formula, space group, case, functional, remark, result, experiment
intermetallic Hf₃TiIn, "Imm2, #44", -, hybrid DFT (HSE06), -, K0 110 GPa, -
ordered In₀.₈Al₀.₂Sb, "R3m, #160", -, BLYP+D3(BJ), -, E_f -0.08 eV atom⁻¹, -
Pt₂ZnB (platinum zinc boride), "Imma, #74", -, MS-PBEl, doubtful: it includes the strain energy of another functional's geometry, E_f -0.12 eV atom⁻¹, -
ordered Ta₀.₅Nb₀.₅, "Fd-3m, #227", -, DFT-PBEsol, -, atomic volume 17.6 A^3/atom, -
intermetallic HfIrSn, "F-43m, #216", -, vdW-DF2, -, density of states within about 0.2 eV of the Fermi energy 1.441 states/eV per atom; ⟨vF⟩ 2.382 10⁵ m/s, -
CuAg₂SbSe₄, "I-4, #82", -, DFT (r2SCAN), -, calculated Eg 0.00 eV, -
ZrCr2, Fd-3m, on the lattice of NbCr2, DFT-PBEsol, -, calculated Eg 0.00 eV, -
YGe₂TaO₈, "I-4m2, #119", -, DFT-PBEsol, -, hole effective mass mh* harmonically averaged over directions 2.587 mₑ; isotropic shear modulus μ (Hill approximation) 83.81 GPa; Young's modulus (Voigt–Reuss–Hill average) 220.5 GPa; stiffness matrix element C11 354.3 GPa; stiffness matrix element C12 68.69 GPa, -
hcp argon, "P6₃/mmc, #194", at 4 GPa, DFT (LDA), -, calculated minimum direct band gap 8.568 eV, "Ar (fcc, Fm-3m) at ambient pressure: band gap 14.2 eV"
LaAgCdAs₂ (lanthanum silver cadmium arsenide), "P3m1, #156", on the lattice of LaAgCdP2, DFT-PBEsol, -, wavenumber of the lowest-lying optical phonon at the Brillouin zone centre (negative if imaginary) 70.22 1/cm, -
Cu2Sb-type manganese aluminum germanide, -, -1% biaxial strain in the (110) plane, hybrid DFT (HSE06), doubtful, strain energy Es 1.678 meV per atom; direction-averaged in-plane stress σip (positive for tension) -1.654 GPa, -
SiSbH, "P3m1, #156", -, HSE06+D3(BJ), -, calculated Eg 2.01 eV, -